Compound & System & Method & Remark & Nuclear quadrupole interaction constant C_Q(¹¹⁵In) [MHz] & Electric field gradient asymmetry parameter \\
\hline
a-InGaZnO$_4$ at a low density of 5.24 g/cm³ & In atom (with a share of the trapped electrons; neighbours O at 2.15, 2.29, 2.31 and 2.54 Å; nearest metal In at 2.86 Å; 3.44 Å from the defect) at interstitial H (charge -1; as a hydroxyl; nearest metals In at 2.6 Å, Zn at 2.6 Å, Ga at 3.0 Å, Ga at 3.0 Å and Ga at 3.1 Å) & LAK on r2SCAN geometries & such values missed their lab check, which had only other elements; a learned potential made the glass; metals trap two of the electrons, and in HSE06 such forms are almost never as stable as charge +1 & -391 & 0.74 \\